Calculated properties

| Formula | Symmetry | Case | Method | Specific surface energy [J/m^2] |
|---|---|---|---|---|
| BaPtGa2 | R-3m | (11-20) facet, film thickness 8.6 Å | SevenNet-l3i5 (machine-learned potential) | 0.68 |
| TbPd2Sn | Fm-3m | (110) facet, film thickness 9.5 Å | GGA-PBEsol | 1.06 |